Computed values

r2SCAN+D3(BJ) gives an isolated sheet of sodium hexachloropalladate(IV) (Na₂PdCl₆) in R-3 (4 layers thick) a cleavage energy of 0.25 J/m2.
r2SCAN+rVV10 gives the (110) surface of AlMnPtTi in F-43m (film thickness 4.2 Å) (remark: doubtful) a work function φ of 4.41 eV.
GGA-PBEsol gives ScIn3S6 in P21/m a harmonic average of the effective mass of holes over crystal directions of 1.255 m₀, an arithmetic mean of the Voigt and Reuss shear moduli of 28.12 GPa, a Hill-averaged Young's modulus of 74.58 GPa, a νH of 0.326 and a longitudinal sound velocity vl (polycrystalline) of 4.802 km s⁻¹.
GGA-PBEsol gives a neutral Co vacancy (site 2 of 3) in Co5Ga3 in Cmmm (32-atom cell) an electronic density of states near the Fermi level (within about 0.4 eV) of 0.992 states/eV per atom, a spin polarization near the Fermi level of -43.17 %, a net spin magnetisation per cell of 15.41 Bohr magnetons and a highest spin magnetic moment among all atomic sites of 1.700 Bohr magnetons.
r²SCAN gives the (10-10) surface of Ga₅RhZr₃ in P-62m (film thickness 17.2 Å) a specific surface energy of 1.53 J/m2.
r2SCAN+rVV10 gives a Pd substitutional on Sc in thortveitite (scandium disilicate) in C2/m (Pd doping level: 25%) a net spin magnetisation per cell of 1 Bohr magnetons and a highest spin magnetic moment among all atomic sites of 0.653 Bohr magnetons.
HSE gives a Zn substitutional on Cd (site 1 of 2) in ordered Mg₀.₂₅Cd₀.₇₅Te in I-42m (1 of 12 replaced) a calculated max. energy gap near EF of 1.979 eV and a calculated electronic gap between occupied and empty levels of 1.979 eV.
LDA gives Pt substituting for Ag (4-fold site) in Ag2SiS3 in P21/c (1 in 8) (remark: doubtful: the moment doesn't fit the electron count, so bands are partly filled on this k-mesh) a net spin magnetisation per cell of 0.504 Bohr magnetons and a highest spin magnetic moment among all atomic sites of 0.164 Bohr magnetons.
vdW-DF2 predicts that Co6PdPtNi in Cm has a calculated E_gap of 0.00 eV.
HSE06@PBE gives the (11-20) surface of ordered Al₀.₅Ga₀.₅N in P3m1 (film thickness 4.7 Å) a conduction band minimum below the vacuum level of 3.47 eV.
HSE predicts that a Pb substitutional on In (next to 1 As and 3 P) in As₅Ga₄In₂P in P3m1 (1 of 8 replaced) has a calculated electronic gap between occupied and empty levels of 0.000 eV.
SevenNet-0 (machine-learned potential) gives Ag4Cu3Pd3 in Cmmm (remark: doubtful: the cell and its end members may not have kept one structure) a ΔE_mix vs. I4/mmm Ag₂Cu₃ and I4/mmm Ag₂Pd₃ of -53.18 meV atom⁻¹.
HSE predicts that the (110) surface of Ba₂Cd in I4/mmm (film thickness 17.8 Å) (remark: doubtful: it includes the strain energy of another functional's geometry) has a specific surface energy of 0.36 J/m2.
HSE predicts that a neutral Pd monovacancy in AgInPd₂Sc₄ in R-3m (32 atoms/cell) has an electronic density of states near the Fermi level (within about 0.4 eV) of 0.550 states/eV per atom.
LDA predicts that a Sb substitutional on Sn in Sn₃Y₅ in P6₃/mcm (1 of 12 replaced) has an electronic density of states near the Fermi level (within about 0.4 eV) of 0.732 states/eV per atom.
r²SCAN gives the (100) surface of CaNi4Sb2 in P42/mnm (3.8 Å film) a mean nearest-neighbor separation of 2.464 Å, a distance between the top and bottom atomic planes of the slab of 3.475 Å and a shortest interatomic distance of 2.242 Å.